Calculated properties

PBEsol predicts that oxygen atoms inserted at random interstitial positions in Ni2Al3 in P-3m1, #164 (12.0 per 100 lattice sites, begun near sites of Ni, with those atoms pushed between the sites instead) (remark: not fully relaxed) has a typical spacing from one oxygen atom to the closest other oxygen atom of 2.88 angstrom, a typical nearest-neighbor distance from O to Ni of 3.14 angstrom, a typical nearest-neighbor distance from O to Al of 1.85 angstrom, a typical spacing from one nickel atom to the closest other nickel atom of 2.71 angstrom, a typical nearest-neighbor distance from Ni to Al of 2.41 angstrom and a typical spacing from one aluminum atom to the closest other aluminum atom of 2.71 angstrom.